DFT results

[DFT-r2SCAN] a-InGaZnO (In:Ga:Zn = 1:1:4), In atom (bonded to 5 O; 3.99 Å from the defect) at an O vacancy (charge 0; the missing O was bonded to 4 Zn; nearest metals Zn at 1.7 Å, Zn at 1.9 Å, Zn at 1.9 Å, Zn at 3.0 Å and In at 3.4 Å) (remark: not checked against measurements; a learned potential made the glass; with the core hole its sign may differ): initial-state In 1s binding energy relative to the average for indium in the defect-free film = -0.15 eV, initial-state In 1s core-level binding energy shift relative to the same atom in the defect-free structure = -0.02 eV
[DFT-r2SCAN] a-InGaZnO4 model prepared by cooling at 3 K/ps, In atom (neighbours O at 2.10, 2.12, 2.14, 2.16, 2.20 and 2.49 Å; nearest metal Ga at 3.34 Å; 2.63 Å from the defect) at interstitial H (charge +1; as a hydroxyl; nearest metals Zn at 2.4 Å, Zn at 2.5 Å, In at 2.6 Å, In at 2.8 Å and Ga at 3.3 Å) (remark: not checked against measurements; a learned potential made the glass; without the cell's charged background, about 0.2 eV higher per unit of positive charge; with the core hole its sign may differ): initial-state In 1s binding energy relative to the average for indium in the defect-free film = 0.14 eV, initial-state In 1s core-level binding energy shift relative to the same atom in the defect-free structure = 0.38 eV
[DFT-r2SCAN] a-InGaZnO (In:Ga:Zn = 2:3:1), In atom (bonded to 6 O; 3.67 Å from the defect) at interstitial H (charge -1; as a hydroxyl; nearest metals Ga at 2.5 Å, In at 2.5 Å, Ga at 2.6 Å, Ga at 3.0 Å and Ga at 3.0 Å) (remark: not checked against measurements; a learned potential made the glass; it may ionize in a larger cell; metals trap two of the electrons, and in HSE06 such forms are almost never as stable as charge +1; without the cell's charged background, about 0.2 eV higher per unit of positive charge; with the core hole its sign may differ): initial-state In 1s binding energy relative to the average for indium in the defect-free film = -0.18 eV, initial-state In 1s core-level binding energy shift relative to the same atom in the defect-free structure = -0.01 eV
[DFT-r2SCAN] In2O3 with an amorphous structure, In atom (bonded to 5 O; 2.83 Å from the defect) at an O vacancy (charge +2; the missing O was bonded to 4 In; nearest metals In at 2.5 Å, In at 2.6 Å, In at 2.6 Å, In at 2.8 Å and In at 3.3 Å) (remark: not checked against measurements; a learned potential made the glass; without the cell's charged background, about 0.2 eV higher per unit of positive charge; with the core hole its sign may differ): initial-state In 1s binding energy relative to the average for indium in the defect-free film = 0.28 eV, initial-state In 1s core-level binding energy shift relative to the same atom in the defect-free structure = 0.07 eV
[DFT-r2SCAN] a-InGaZnO (In:Ga:Zn = 1:2:1), In atom (with a share of the trapped electrons; neighbours O at 2.14, 2.20, 2.25, 2.26 and 2.27 Å; nearest metal Ga at 2.81 Å; 2.0 Å from the defect) at an O vacancy holding one H (charge -1; as H on metal; the missing O was bonded to 1 In, 2 Ga and 1 Zn; nearest metals Ga at 1.8 Å, In at 2.0 Å, In at 2.2 Å, Zn at 2.5 Å and In at 3.2 Å) (remark: not checked against measurements; a learned potential made the glass; the structure isn't a minimum in HSE06; metals trap two of the electrons, and in HSE06 such forms are almost never as stable as charge +1; without the cell's charged background, about 0.2 eV higher per unit of positive charge; with the core hole its sign may differ): initial-state In 1s binding energy relative to the average for indium in the defect-free film = -0.04 eV, initial-state In 1s core-level binding energy shift relative to the same atom in the defect-free structure = 0.22 eV
[DFT-r2SCAN] amorphous In-Ga oxide (In:Ga = 1:1), In atom (bonded to 5 O; 3.34 Å from the defect) at interstitial H (charge -1; as a hydroxyl; nearest metals In at 2.7 Å, In at 2.7 Å, Ga at 2.9 Å, In at 3.0 Å and In at 3.0 Å) (remark: not checked against measurements; a learned potential made the glass; metals trap two of the electrons, and in HSE06 such forms are almost never as stable as charge +1; without the cell's charged background, about 0.2 eV higher per unit of positive charge; with the core hole its sign may differ): initial-state In 1s binding energy relative to the average for indium in the defect-free film = -0.11 eV, initial-state In 1s core-level binding energy shift relative to the same atom in the defect-free structure = -0.18 eV
[DFT-r2SCAN] amorphous In-Ga-O with In:Ga = 3:1, In atom (bonded to 5 O; to 6 O without the defect; 2.97 Å from the defect) at an O vacancy holding two H (charge +2; as one H on metal and a hydroxyl; the missing O was bonded to 3 In; nearest metals In at 1.8 Å, In at 2.2 Å, In at 2.3 Å, In at 3.7 Å and In at 3.7 Å) (remark: not checked against measurements; a learned potential made the glass; without the cell's charged background, about 0.2 eV higher per unit of positive charge; with the core hole its sign may differ): initial-state In 1s binding energy relative to the average for indium in the defect-free film = 0.18 eV, initial-state In 1s core-level binding energy shift relative to the same atom in the defect-free structure = 0.07 eV
[DFT-r2SCAN] a-InGaZnO (In:Ga:Zn = 5:1:6), In atom (bonded to 6 O; 2.53 Å from the defect) at interstitial H (charge -1; as a hydroxyl; nearest metals In at 2.2 Å, Zn at 2.4 Å, Zn at 2.5 Å, In at 2.5 Å and In at 2.9 Å) (remark: not checked against measurements; a learned potential made the glass; metals trap two of the electrons, and in HSE06 such forms are almost never as stable as charge +1; includes a lasting rearrangement of the glass; without the cell's charged background, about 0.2 eV higher per unit of positive charge; with the core hole its sign may differ): initial-state In 1s binding energy relative to the average for indium in the defect-free film = -0.47 eV, initial-state In 1s core-level binding energy shift relative to the same atom in the defect-free structure = 0.01 eV
[DFT-r2SCAN] amorphous In-Ga-Zn oxide (In:Ga:Zn = 3:1:2), In atom (bonded to 5 O; 2.74 Å from the defect) at interstitial H (charge -1; as a hydroxyl; nearest metals Ga at 2.3 Å, In at 2.7 Å, In at 2.7 Å, Zn at 3.1 Å and In at 3.2 Å) (remark: not checked against measurements; a learned potential made the glass; metals trap two of the electrons, and in HSE06 such forms are almost never as stable as charge +1; includes a lasting rearrangement of the glass; without the cell's charged background, about 0.2 eV higher per unit of positive charge; with the core hole its sign may differ): initial-state In 1s binding energy relative to the average for indium in the defect-free film = -0.16 eV, initial-state In 1s core-level binding energy shift relative to the same atom in the defect-free structure = -0.15 eV
[DFT-r2SCAN] a-InGaZnO (In:Ga:Zn = 3:1:1), In atom (bonded to 6 O; 3.84 Å from the defect) at interstitial H (charge -1; as H on metal; nearest metals Zn at 1.6 Å, Zn at 1.7 Å, In at 2.6 Å, In at 2.7 Å and In at 3.5 Å) (remark: not checked against measurements; a learned potential made the glass; usually not the lowest form at this charge; includes a lasting rearrangement of the glass; without the cell's charged background, about 0.2 eV higher per unit of positive charge; with the core hole its sign may differ): initial-state In 1s binding energy relative to the average for indium in the defect-free film = -0.19 eV, initial-state In 1s core-level binding energy shift relative to the same atom in the defect-free structure = -0.10 eV
[DFT-r2SCAN] a-InGaZnO (In:Ga:Zn = 1:3:2), In atom (bonded to 5 O; 3.93 Å from the defect) at an O vacancy holding one H (charge -1; as H on metal; the missing O was bonded to 2 In, 1 Ga and 1 Zn; nearest metals Ga at 1.8 Å, In at 1.9 Å, Zn at 2.6 Å, In at 3.0 Å and Ga at 3.6 Å) (remark: not checked against measurements; a learned potential made the glass; it may ionize in a larger cell; metals trap two of the electrons, and in HSE06 such forms are almost never as stable as charge +1; without the cell's charged background, about 0.2 eV higher per unit of positive charge; with the core hole its sign may differ): initial-state In 1s binding energy relative to the average for indium in the defect-free film = 0.22 eV, initial-state In 1s core-level binding energy shift relative to the same atom in the defect-free structure = -0.10 eV
[DFT-r2SCAN] amorphous In-Ga-O with In:Ga = 2:1, In atom (neighbours O at 2.10, 2.21, 2.22, 2.22 and 2.33 Å; H at 1.88 Å; nearest metal Ga at 3.04 Å; 1.88 Å from the defect) at an O vacancy holding two H (charge 0; as two H on metals; the missing O was bonded to 3 In and 1 Ga; nearest metals Ga at 1.9 Å, In at 2.2 Å, In at 2.3 Å, In at 2.5 Å and In at 3.4 Å) (remark: not checked against measurements; a learned potential made the glass; with the core hole its sign may differ): initial-state In 1s binding energy relative to the average for indium in the defect-free film = 0.55 eV, initial-state In 1s core-level binding energy shift relative to the same atom in the defect-free structure = 0.06 eV
[DFT-r2SCAN] a-InGaZnO (In:Ga:Zn = 4:2:3), In atom (with a share of the trapped electrons; neighbours O at 2.05, 2.16, 2.20, 2.31 and 2.42 Å; nearest metal Zn at 2.98 Å; 2.14 Å from the defect) at an O vacancy holding one H (charge -1; as H on metal; the missing O was bonded to 1 In, 1 Ga and 2 Zn; nearest metals In at 1.4 Å, In at 2.1 Å, In at 2.1 Å, Zn at 3.0 Å and Ga at 3.4 Å) (remark: not checked against measurements; a learned potential made the glass; metals trap two of the electrons, and in HSE06 such forms are almost never as stable as charge +1; without the cell's charged background, about 0.2 eV higher per unit of positive charge; with the core hole its sign may differ): initial-state In 1s binding energy relative to the average for indium in the defect-free film = 0.03 eV, initial-state In 1s core-level binding energy shift relative to the same atom in the defect-free structure = 0.09 eV
[DFT-r2SCAN] a-InGaZnO (In:Ga:Zn = 10:1:1), In atom (bonded to 5 O; to 6 O without the defect; 3.89 Å from the defect) at an O vacancy (charge +2; the missing O was bonded to 2 In and 1 Zn; nearest metals In at 2.1 Å, Zn at 2.2 Å, In at 2.6 Å, In at 3.3 Å and In at 3.4 Å) (remark: not checked against measurements; a learned potential made the glass; without the cell's charged background, about 0.2 eV higher per unit of positive charge; with the core hole its sign may differ): initial-state In 1s binding energy relative to the average for indium in the defect-free film = 0.02 eV, initial-state In 1s core-level binding energy shift relative to the same atom in the defect-free structure = 0.31 eV
[DFT-r2SCAN] amorphous In-Ga-Zn oxide (In:Ga:Zn = 3:2:1), In atom (neighbours O at 2.14, 2.16, 2.16, 2.18 and 2.24 Å; nearest metal Ga at 3.12 Å; 2.05 Å from the defect) at an O vacancy (charge +2; the missing O was bonded to 2 In and 1 Ga; nearest metals In at 2.0 Å, In at 2.4 Å, Ga at 2.6 Å, Ga at 3.0 Å and Ga at 3.4 Å) (remark: not checked against measurements; a learned potential made the glass; without the cell's charged background, about 0.2 eV higher per unit of positive charge; with the core hole its sign may differ): initial-state In 1s binding energy relative to the average for indium in the defect-free film = 0.45 eV, initial-state In 1s core-level binding energy shift relative to the same atom in the defect-free structure = 0.38 eV
[DFT-r2SCAN] amorphous In-Ga-Zn oxide (In:Ga:Zn = 4:1:1), In atom (bonded to 6 O; 3.75 Å from the defect) at an O vacancy (charge +2; the missing O was bonded to 4 In; nearest metals In at 2.2 Å, In at 2.2 Å, In at 2.7 Å, In at 3.4 Å and In at 3.7 Å) (remark: not checked against measurements; a learned potential made the glass; includes a lasting rearrangement of the glass; without the cell's charged background, about 0.2 eV higher per unit of positive charge; with the core hole its sign may differ): initial-state In 1s binding energy relative to the average for indium in the defect-free film = -0.62 eV, initial-state In 1s core-level binding energy shift relative to the same atom in the defect-free structure = -0.04 eV
[DFT-r2SCAN] a-InGaZnO (In:Ga:Zn = 2:1:1), In atom (bonded to 5 O; 2.74 Å from the defect) at interstitial H (charge +1; as a hydroxyl; nearest metals In at 2.6 Å, Ga at 2.6 Å, In at 2.7 Å, Ga at 2.8 Å and In at 2.8 Å) (remark: not checked against measurements; a learned potential made the glass; without the cell's charged background, about 0.2 eV higher per unit of positive charge; with the core hole its sign may differ): initial-state In 1s binding energy relative to the average for indium in the defect-free film = 0.14 eV, initial-state In 1s core-level binding energy shift relative to the same atom in the defect-free structure = 0.38 eV
[DFT-r2SCAN] amorphous In-Zn-O with In:Zn = 1:3, In atom (bonded to 5 O; to 6 O without the defect; 2.57 Å from the defect) at interstitial H (charge -1; as a hydroxyl; nearest metals Zn at 2.2 Å, In at 2.4 Å, Zn at 2.5 Å, In at 2.6 Å and Zn at 2.6 Å) (remark: not checked against measurements; a learned potential made the glass; it may ionize in a larger cell; metals trap two of the electrons, and in HSE06 such forms are almost never as stable as charge +1; includes a lasting rearrangement of the glass; without the cell's charged background, about 0.2 eV higher per unit of positive charge; with the core hole its sign may differ): initial-state In 1s binding energy relative to the average for indium in the defect-free film = 0.23 eV, initial-state In 1s core-level binding energy shift relative to the same atom in the defect-free structure = 0.12 eV
[DFT-r2SCAN] amorphous In-Zn oxide (In:Zn = 5:1), In atom (bonded to 6 O; 3.21 Å from the defect) at interstitial H (charge -1; as H on metal; nearest metals In at 1.9 Å, In at 2.3 Å, Zn at 2.6 Å, Zn at 2.9 Å and In at 3.2 Å) (remark: not checked against measurements; a learned potential made the glass; usually not the lowest form at this charge; without the cell's charged background, about 0.2 eV higher per unit of positive charge; with the core hole its sign may differ): initial-state In 1s binding energy relative to the average for indium in the defect-free film = 0.17 eV, initial-state In 1s core-level binding energy shift relative to the same atom in the defect-free structure = 0.24 eV
[DFT-r2SCAN] amorphous In-Zn oxide (In:Zn = 1:1), In atom (bonded to 6 O; to 5 O without the defect; 2.71 Å from the defect) at interstitial H (charge -1; as a hydroxyl; nearest metals In at 2.6 Å, In at 2.7 Å, In at 2.7 Å, Zn at 2.9 Å and Zn at 3.1 Å) (remark: not checked against measurements; a learned potential made the glass; metals trap two of the electrons, and in HSE06 such forms are almost never as stable as charge +1; includes a lasting rearrangement of the glass; without the cell's charged background, about 0.2 eV higher per unit of positive charge; with the core hole its sign may differ): initial-state In 1s binding energy relative to the average for indium in the defect-free film = -0.17 eV, initial-state In 1s core-level binding energy shift relative to the same atom in the defect-free structure = -0.20 eV
[DFT-r2SCAN] a-InGaZnO (In:Ga:Zn = 2:1:2), In atom (bonded to 5 O; 3.32 Å from the defect) at interstitial H (charge -1; as H on metal; nearest metals In at 1.9 Å, In at 2.0 Å, Zn at 3.1 Å, Zn at 3.2 Å and In at 3.3 Å) (remark: not checked against measurements; a learned potential made the glass; the structure isn't a minimum in HSE06; usually not the lowest form at this charge; without the cell's charged background, about 0.2 eV higher per unit of positive charge; with the core hole its sign may differ): initial-state In 1s binding energy relative to the average for indium in the defect-free film = 0.06 eV, initial-state In 1s core-level binding energy shift relative to the same atom in the defect-free structure = 0.06 eV
[DFT-r2SCAN] amorphous In-Ga-O with In:Ga = 1:2, In atom (bonded to 5 O; to 6 O without the defect; 3.62 Å from the defect) at an O vacancy holding one H (charge +1; as H on metal; the missing O was bonded to 4 In; nearest metals In at 2.1 Å, In at 2.2 Å, In at 2.3 Å, Ga at 3.3 Å and In at 3.6 Å) (remark: not checked against measurements; a learned potential made the glass; without the cell's charged background, about 0.2 eV higher per unit of positive charge; with the core hole its sign may differ): initial-state In 1s binding energy relative to the average for indium in the defect-free film = 0.23 eV, initial-state In 1s core-level binding energy shift relative to the same atom in the defect-free structure = -0.07 eV
[DFT-r2SCAN] amorphous In-Ga-Zn oxide (In:Ga:Zn = 5:1:3), In atom (bonded to 6 O; 2.38 Å from the defect) at an O vacancy (charge +2; the missing O was bonded to 4 In; nearest metals In at 2.2 Å, In at 2.4 Å, In at 2.4 Å, In at 2.4 Å and Zn at 3.6 Å) (remark: not checked against measurements; a learned potential made the glass; without the cell's charged background, about 0.2 eV higher per unit of positive charge; with the core hole its sign may differ): initial-state In 1s binding energy relative to the average for indium in the defect-free film = 0.00 eV, initial-state In 1s core-level binding energy shift relative to the same atom in the defect-free structure = 0.16 eV
[DFT-r2SCAN] amorphous In-Zn-O with In:Zn = 2:1, In atom (bonded to 5 O and 1 H; to 5 O without the defect; 2.02 Å from the defect) at an O vacancy holding two H (charge 0; as two H on metals; the missing O was bonded to 4 In; nearest metals In at 2.1 Å, In at 2.2 Å, In at 2.7 Å, In at 3.0 Å and In at 3.5 Å) (remark: not checked against measurements; a learned potential made the glass; the structure isn't a minimum in HSE06; with the core hole its sign may differ): initial-state In 1s binding energy relative to the average for indium in the defect-free film = 0.02 eV, initial-state In 1s core-level binding energy shift relative to the same atom in the defect-free structure = -0.26 eV
[DFT-r2SCAN] a-InGaZnO (In:Ga:Zn = 1:1:2), In atom (neighbours O at 2.14, 2.22, 2.27, 2.37 and 2.45 Å; H at 1.81 Å; nearest metal Zn at 3.09 Å; 1.81 Å from the defect) at an O vacancy holding one H (charge -1; as H on metal; the missing O was bonded to 2 In and 2 Zn; nearest metals Zn at 1.6 Å, In at 1.9 Å, Zn at 2.3 Å, In at 2.8 Å and Zn at 3.5 Å) (remark: not checked against measurements; a learned potential made the glass; metals trap two of the electrons, and in HSE06 such forms are almost never as stable as charge +1; without the cell's charged background, about 0.2 eV higher per unit of positive charge; with the core hole its sign may differ): initial-state In 1s binding energy relative to the average for indium in the defect-free film = 0.50 eV, initial-state In 1s core-level binding energy shift relative to the same atom in the defect-free structure = 0.35 eV